DFT results

Within DFT-r2SCAN, SnMoO2F4 (space group P-421m) is found to have an average volume per atom of 17 Å³/atom.

Mg2Cu (space group Pnma) was studied in DFT (LDA), where its ρ_calc equals 3.39 g/cm³ and its D(EF) equals 0.35 per eV per atom.